Computed values

compound & space group & case & functional & calculated electronic band gap [eV] \\
\hline
O$_5$PV & P4/nmm, #129 & - & DD-r2SCANH & 3.73 \\
Sc-Au-Ag compound Sc$_6$Au$_5$Ag & - & slab model of the (010) surface, thickness ≈ 7 Å, indexed as {110} in the underlying cubic cell, Li substituted for the outermost Au & OFR2 & 0.00 \\
CGe$_3$(100) slab & Imm2, #44 & thickness t = 9.3 Å & BEEF-vdW & 0.00 \\
AuS$_2$ScSeSn(010) slab & Cmcm, #63 & thickness t = 7.0 Å & DFT-HSE06 & 2.56 \\